{"formula": "TaNb2Ru5", "sg": "#55", "xc": "r2SCAN meta-GGA", "lattice constant a [Å]": 5.413, "lattice constant b [Å]": 10.49, "c [Å]": 4.297, "mass per unit volume [g/cm3]": 11.88, "nearest-neighbor distance averaged over all atoms [Å]": 2.601, "shortest interatomic distance d_min [Å]": 2.570}
{"formula": "Ag3Zn4Al4", "sg": "P-1", "xc": "r2SCAN meta-GGA", "lattice constant a [Å]": 4.970, "lattice constant b [Å]": 6.243, "c [Å]": 6.362}
{"formula": "SrCaAg2", "case": "thin (110)-oriented layer, approximately 11 Å thick", "xc": "GGA-PBEsol", "lattice constant a [Å]": 5.307, "lattice constant b [Å]": 7.420, "nearest-neighbor distance averaged over all atoms [Å]": 3.033, "vertical distance between the top and bottom atoms [Å]": 8.312}
{"formula": "BaCaO2", "sg": "Pnma", "xc": "HSE06 hybrid DFT", "lattice constant a [Å]": 6.248, "lattice constant b [Å]": 3.708, "c [Å]": 12.13, "mass per unit volume [g/cm3]": 4.947, "nearest-neighbor distance averaged over all atoms [Å]": 2.407, "shortest interatomic distance d_min [Å]": 2.294}